First-principles data

r2SCAN+rVV10 shifted to the HSE06 gap gives Na3CeSc3Se8 in R-3m, #166 a RI at 589 nm (polarization ⊥ c) of 3.00 and a refractive index n_c at 589 nm of 2.51.
HSE06 gives CaMo3(BO3)4 in C2, #5 a calculated smallest direct gap of 0.91 eV.
r2SCAN predicts that ZrVB2 in Amm2, #38 has an average partial charge on zirconium by Bader partitioning of 1.46 e, an average partial charge on vanadium by Bader partitioning of 0.85 e and an average partial charge on boron by Bader partitioning of -1.16 e.
r2SCAN predicts that SrMgSi in P4/nmm, #129 (remark: metallic, and in good metals electrons carry most of the heat) has a bulk/shear modulus ratio of 1.32, a longitudinal sound velocity v_L of 5.51 km/s, a transverse sound velocity of 3.38 km/s, a mean sound velocity v_m of 3.73 km/s, a Debye temperature θ_D of 376 K and a lower limit of lattice thermal conductivity of 0.78 W m⁻¹ K⁻¹.
r2SCAN shifted to the HSE06 gap gives NaBiSi2O6 in C2/c, #15 a refractive index at 589 nm for light polarized at 34° to a of 1.79, a refractive index n along [010] at λ = 589 nm of 1.80 and a principal index of refraction at λ = 589 nm with vibration direction 47° from c of 1.88.
r2SCAN gives ZnIn14Ga in Cmmm, #65 a Zn 3d electron count per atom (filled states) of 10, a Zn 3d-band center vs. E_F (occupied states) of -7.44 eV, an In 5s electron count per atom (filled states) of 1.3, an In 5s-band center vs. E_F (occupied states) of -4.55 eV, an In 5p electron count per atom (filled states) of 1.8 and an In 5p-band center vs. E_F (occupied states) of -3.70 eV.
r2SCAN gives Co3SnB in Pm-3m a total magnetic moment per atom of 0.56 Bohr magnetons per atom.
r2SCAN gives Sr2IrZn3Ge4 in P-4m2, #115 a Sr 4d partial density of states at the Fermi level per eV per Sr atom of 0.38, an Ir 5d partial density of states at the Fermi level per eV per Ir atom of 1.06, a Zn 3d partial density of states at the Fermi level per eV per Zn atom of 0.017, a Ge 4s partial density of states at the Fermi level per eV per Ge atom of 0.066 and a Ge 4p partial density of states at the Fermi level per eV per Ge atom of 0.42.
r2SCAN gives Sc3Au4In in P4/mmm, #123 a density of states at the Fermi energy of 0.49 per eV per atom.
r2SCAN predicts that Y4GeSe2S in P2/m, #10 (remark: metallic, and in good metals electrons carry most of the heat) has a bulk/shear modulus ratio of 1.54, a longitudinal sound velocity v_L of 5.26 km/s, a transverse sound velocity of 3.10 km/s, a mean sound velocity v_m of 3.44 km/s, a Debye temperature θ_D of 356 K and a lower limit of lattice thermal conductivity of 0.77 W m⁻¹ K⁻¹.
r2SCAN gives ZrPdZnIn in F-43m, #216 a R(450 nm) of 43 %, a R(550 nm) of 44 %, a R(633 nm) of 48 % and a R(650 nm) of 49 %.
r2SCAN + spin-orbit coupling gives Mg3ZrCo8 in P3m1 an anisotropy constant K of 1.03 MJ/m³, a magnetocrystalline energy of 0.13 meV per magnetic atom, an anisotropy field B_a of 3.0 T, a magnetic hardness parameter of 1.30, a BH_max limit of 152 kJ/m³ and a total spin magnetisation (μ₀M_spin) of 0.87 T.
r2SCAN gives α-niobium dioxide in I41/a, #88 a K_0 of 237 GPa. As measured, it has a bulk modulus of 235.8 GPa (tetragonal, 298 K, adiabatic, Hill average from single-crystal constants, ultrasonic pulse).
r2SCAN gives Sc2PdSi in P21/m, #11 an elastic stiffness constant C46 of 2.8 GPa.
r2SCAN+U predicts that MnZr(AsO4)2 in I-4m2, #119 has an electron DOS mass m_de of 0.50 m_e, an effective density of states at the conduction band edge at 300 K of 8.8e+18 cm^-3, a gap to the next-higher conduction band in the same spin channel of 0.40 eV, a hole eff. mass of 7.8 m_e, a density-of-states mass m_d* for holes of 7.5 m_e and a VB effective density of states at 300 K of 5.1e+20 cm^-3.
r2SCAN+rVV10 gives CsKNbSeS2 in P-1, #2 an a-axis hole effective mass of 1.1 m_e and a m_h* along [01−1] of 18 m_e.
r2SCAN+rVV10 predicts that C14H10N2O9Re2 in P-1 has a calculated minimum direct band gap with spin-orbit coupling of 3.04 eV.
r2SCAN gives CdTcO4I in C2/m, #12 a ΔE(VB1–VB2) of 0.39 eV.
r2SCAN gives Zn3Cr3O8 in R-3m, #166 an average chromium spin moment with its induced spin polarisation included of 2.66 Bohr magnetons.
r2SCAN gives Hf2Fe3Ga4 in Fmmm, #69 a density of states at the Fermi energy of 0.34 per eV per atom.
r2SCAN gives Na2ThP2 in P-3m1, #164 a NN Na–P separation of 2.84 Å and a NN Th–P separation of 2.95 Å.
r2SCAN gives Ba7Nb3O15 in P1, #1 a formation energy from the elements of -3.05 eV atom⁻¹.
r2SCAN predicts that Y2Ir2Ga3 in C2/m has a ħω_p (intraband, unscreened) of 4.15 eV, a lowest principal unscreened plasma frequency of 3.59 eV, an energy of the lowest-lying plasmon of 14.97 eV, a solar absorptivity of the opaque material of 46 %, a visible light transmittance of a 10 nm film of 33 % and a spectral extent of optical hyperbolicity of 0.00 eV.
r2SCAN+U predicts that NaLiMnCl6 in P312, #149 has an energy above hull (E_hull) of 27 meV atom⁻¹ and a D_calc of 2.42 g/cm^3.